Compound	Space group	Theory	Result
monoclinic Pb2IrF8	C2/m, no. 12	HSE06 hybrid DFT	computed band gap 1.97 eV
orthorhombic ZrTi4In	Cmmm, no. 65	r2SCAN meta-GGA	reflectivity for light of wavelength 450 nm 57 %; reflectivity for light of wavelength 550 nm 57 %; reflectivity for light of wavelength 633 nm 59 %; reflectivity for light of wavelength 650 nm 59 %